Calculations on AgCu₅Pb₂ (Amm2, No. 38) with DFT-PBEsol yield a density of states within about 0.2 eV of the Fermi energy of 0.285 states/eV per atom.
Calculations on rock-salt YbSe (Fm-3m) (+3% biaxial strain in the (001) plane) with DFT-PBEsol (remark: doubtful) yield a shortest Yb–X distance (X in the first shell) of 2.880 angstrom, a largest Yb–ligand distance in the first coordination shell of 2.984 angstrom and an εzz (z normal to the (001) plane) of -0.603 %.
Calculations on GaBNAs (P3m1, No. 156) (under an applied pressure of 1 GPa) with rev-vdW-DF2 yield a volume of 13.9 Å3/atom.
Calculations on Cd2MgSe3 (P3m1) (+3% uniaxial strain along [1-100]) with DFT-PBE (remark: doubtful: it includes the strain energy of another functional's geometry) yield a strain energy of -0.520 meV per atom.
Calculations on W₃MoTe₈ (P6̄m2, No. 187) ((0001) plane strained biaxially by +1.5%) with DFT (LDA) yield a conduction-band effective mass of 0.79 m_0.
Calculations on Sr₂FeCuO₆ (Fm3̄m, No. 225) (uniaxial strain ε = -1.2% along [111]) with DFT-PBEsol yield a lattice parameter a of 7.600 angstrom, a density ρ of 5.912 g/cm^3, an average nearest-neighbor distance ⟨dNN⟩ of 2.026 angstrom, a shortest Sr–X distance (X in the first shell) of 2.669 angstrom and a largest Sr–ligand distance in the first coordination shell of 2.701 angstrom.
With hybrid DFT (HSE06), we obtain for MnZnTe₂ (Cm, No. 8) a maximum local spin moment of 4.397 Bohr magnetons.
With DFT (r2SCAN), we obtain for A15 Mo₃Ge (Pm3̄n, No. 223) a density ρ of 9.928 g/cm^3, an average nearest-neighbor distance ⟨dNN⟩ of 2.543 angstrom, a lattice parameter a of 4.940 angstrom and an average nearest-neighbor distance at the 12-coordinate Ge site of 2.762 angstrom. Experimentally, Mo3Ge (Pm-3n) has a density of 9.7 g/cm³ (cubic) and a = 4.93 Å (cubic).